{"formula": "HCHO adsorbed on Al-terminated Ni2Al3(10-11)", "xc": "detailed balance with unit sticking on optB88-vdW//rev-vdW-DF2", "remark": "the same calculation in rev-vdW-DF2 missed its lab check on binding energies", "log10 k_des (s⁻¹) at 200 °C": -10.4, "log10 k_des (s⁻¹) at 300 °C": -5.6, "log10 k_des (s⁻¹) at 400 °C": -2.2}
{"formula": "SiI4 adsorbed on the Si-terminated HfSi(210) surface (b < c < a)", "xc": "detailed balance with unit sticking on optB88-vdW//rev-vdW-DF2", "remark": "the same calculation in rev-vdW-DF2 missed its lab check on binding energies; an adsorbate has partly split; a pose with a barely broken bond is lower; some starts fell apart, so it may be short-lived", "log10 k_des (s⁻¹) at 200 °C": -20.2, "log10 k_des (s⁻¹) at 300 °C": -13.9, "log10 k_des (s⁻¹) at 400 °C": -9.4}
{"formula": "AlH2I adsorbed on the (100) facet of NiAl with Al as the terminating layer", "xc": "detailed balance with unit sticking on RPBE//rev-vdW-DF2", "remark": "the same calculation in rev-vdW-DF2 missed its lab check on binding energies", "log10 k_des (s⁻¹) at 200 °C": -4.3, "log10 k_des (s⁻¹) at 300 °C": -0.5, "log10 k_des (s⁻¹) at 400 °C": 2.1}
{"formula": "CHCOH adsorbed on Rh(100)", "xc": "detailed balance with unit sticking on rev-vdW-DF2", "remark": "this method missed its lab check on binding energies", "log10 k_des (s⁻¹) at 200 °C": -23.8, "log10 k_des (s⁻¹) at 300 °C": -16.5, "log10 k_des (s⁻¹) at 400 °C": -11.4}
{"formula": "AlH(N(CH3)2)2 adsorbed on Al/Cu-terminated θ-CuAl2(101)", "xc": "detailed balance with unit sticking on rev-vdW-DF2", "remark": "this method missed its lab check on binding energies", "log10 k_des (s⁻¹) at 200 °C": -4.5, "log10 k_des (s⁻¹) at 300 °C": -0.4, "log10 k_des (s⁻¹) at 400 °C": 2.5}
{"formula": "AlH(CH3)Cl adsorbate on Al/Cu-terminated η2-CuAl(001) slab (axes b < c < a)", "xc": "detailed balance with unit sticking on r2SCAN+rVV10//rev-vdW-DF2", "remark": "the same calculation in rev-vdW-DF2 missed its lab check on binding energies", "log10 k_des (s⁻¹) at 200 °C": -5.7, "log10 k_des (s⁻¹) at 300 °C": -1.7, "log10 k_des (s⁻¹) at 400 °C": 1.1}